compound & symmetry & case & measured & theory & remark & result \\
\hline
Ca$_4$InSb(101) slab & P4/mmm, no. 123 & 8.6 Å thick film & - & MS-PBEl & - & ionisation energy 2.3 eV \\
Cu$_2$InSn & Pmmn, no. 59 & - & - & LDA & - & DOS within ~0.2 eV of E$_F$ 0.346 states/eV per atom \\
BiNbO4 & I41/a & (001) surface, 8.4 Å film & - & HSE06 & - & specific surface energy 0.5 J/m^2 \\
Ca$_2$Zn$_7$Ga & P$\bar{4}$m2, no. 115 & neutral Zn vacancy defect (site 1 of 5), 30-atom host supercell, chemical potentials taken from the elemental phases & - & r2SCAN & - & formation energy 0.9 eV \\
InAl3As2Sb2 & R3m & - & - & r²SCAN+D3(BJ)-ATM & - & volume per atom 27 A^3/atom \\
Ba$_4$LaRu$_3$O$_{12}$ & C2/m, no. 12 & Fe atom occupying a Ru lattice site (site 1 of 2), 1 in every 6 substituted & - & r²SCAN+rVV10 & - & DOS within ~0.4 eV of E$_F$ 0.225 states/eV per atom; spin polarization around the Fermi energy -48.92 %; cell spin magnetic moment 11.95 μB; largest on-site spin moment 1.620 μB \\
CaCuF5 & C2/c & - & - & r2SCAN & not the ground state & formation enthalpy -2.7 eV per atom \\
CaSb$_3$ & C2/m, no. 12 & neutral Ca vacancy defect, supercell of 32 atoms & - & HSE06 & - & DOS within ~0.4 eV of E$_F$ 0.221 states/eV per atom \\
Ge2Se3 & C2/m & - & - & LDA & - & DOS within ~0.4 eV of E$_F$ 0.464 states/eV per atom \\
TlAlI4 & P21/c & neutral Cu interstitial, 24-atom cell, from the pure elements & - & LDA & doubtful: it includes the strain energy of another functional's geometry & formation energy 1.9 eV \\
V$_2$AlF$_9$ & P$\bar{3}$m1, no. 164 & Ti atom occupying a vanadium lattice site, 1 in every 6 substituted & - & WC & - & cell spin magnetic moment 11 μB; largest on-site spin moment 1.968 μB \\
antimony trisulfide & P$\bar{1}$, no. 2 & Se atom occupying a S lattice site (site 1 of 6), 1 in every 24 substituted & undoped Sb2S3 (antimonite, Pnma): band gap 1.7 eV & DD-r²SCANH & - & theoretical widest DOS gap near the Fermi level E$_F$ 2.904 eV; theoretical ε(lowest unoccupied) − ε(highest occupied) 2.904 eV \\
TiPtAu(001) slab & P4/nmm, no. 129 & 8.5 Å thick film & - & PBEsol & - & DOS within ~0.2 eV of E$_F$ 0.939 states/eV per atom \\
CdGeTeO$_6$ & P312, no. 149 & neutral O vacancy defect, 27-atom host supercell, chemical potentials taken from the elemental phases & - & BEEF-vdW & doubtful: it includes the strain energy of another functional's geometry & formation energy 2.5 eV \\
Ge2STe & P21/m & (010) surface, 10.0 Å film & - & r2SCAN & - & specific surface energy 0.2 J/m^2 \\
YRhNiB2C & I-4m2 & (100) surface, 5.4 Å film & - & r2SCAN & - & DOS within ~0.2 eV of E$_F$ 0.379 states/eV per atom \\
Co$_3$PdNi$_2$(110) slab & P4/mmm, no. 123 & 3.5 Å thick film & - & HISS & doubtful: the cells may be in different spin or electronic states, so their differences needn't come from the stated change & DOS within ~0.2 eV of E$_F$ 0.158 states/eV per atom; largest on-site spin moment 2.516 μB \\
ZrPd$_2$In & - & (110) slab, around 7 angstroms thick, outermost indium swapped out for aluminum & - & r2SCAN & - & theoretical E$_{gap}$ 0.0 eV \\
Ni$_7$Ag$_2$ & P$\bar{3}$1m, no. 162 & neutral Ni-on-Ag antisite defect, supercell of 27 atoms & - & PBEsol & - & average outward movement of the atoms coordinating the defect site -0.048 Å; maximum displacement of a host atom from its unrelaxed position 0.053 Å \\
Rb2MoO4 & C2/m & S substituting for O (site 1 of 3), 1 in 16 & - & r2SCAN & - & a-axis lattice constant 12.84 Å; unit cell dimension b 6.470 Å; lattice parameter c 7.970 Å; average distance from the dopant atom to the nearest neighboring atom 2.215 Å; relative variation of the volume per atom 4.909 % \\
HfCoAl$_2$ & P4/mmm, no. 123 & neutral Co vacancy defect, 32-atom host supercell, chemical potentials taken from the elemental phases & - & HSE06 & doubtful: it includes the strain energy of another functional's geometry & formation energy 1.2 eV \\
HfTiNiSi3 & Pm & - & - & PBEsol & - & volume per atom 15 A^3/atom \\
Ba$_3$Mg$_4$La(110) slab & P4/mmm, no. 123 & 8.8 Å thick film & - & HSEsol & doubtful: it includes the strain energy of another functional's geometry & specific surface energy 0.6 J/m^2 \\
RuTlF$_6$ & R$\bar{3}$m, no. 166 & - & - & PBEsol & - & single-crystal elastic constant C44 4.78 GPa; largest on-site spin moment 2.069 μB; ν (Hill average) 0.326; longitudinal wave speed c$_L$ in a polycrystal 2.273 km s⁻¹; transverse acoustic velocity v$_T$ in polycrystalline form 1.156 km s⁻¹; θ$_D$^el 153.2 K \\